Computed values

When tetragonal indium telluride InTe [No. 140] is calculated with PBE, the formation energy from the elements is -0.29 eV/atom. Experimentally, InTe (I4/mcm) has a formation enthalpy of -17.2 kcal/mol (298 K).
When monoclinic indium gallium aluminum nitride In3GaAl2N6 [No. 8] is calculated with WC (remark: doubtful: it includes the strain energy of another functional's geometry), the formation energy from the elements is -0.48 eV/atom.
When trigonal NbSiC2 [No. 156] is calculated with optB88-vdW (remark: doubtful: it includes the strain energy of another functional's geometry), the formation energy from the elements is -0.03 eV/atom.
We ran rVV10 on monoclinic hafnium tungsten molybdenum nitride HfW2MoN4 [No. 6] (remark: doubtful: it includes the strain energy of another functional's geometry) and found that its formation energy from the elements is -0.58 eV/atom.
We ran r2SCAN on trirutile-type Li2TiF6 and found that its formation energy from the elements is -3.51 eV/atom.
When monoclinic CdBiO2Cl [No. 11] is calculated with PBE+D3, the formation energy from the elements is -1.25 eV/atom.
We ran PBEsol on InGaAl3Sb5 [Cm] and found that its formation energy from the elements is -0.10 eV/atom.
We ran optB88-vdW on InGaAsSb [Pmn21] and found that its formation energy from the elements is -0.18 eV/atom.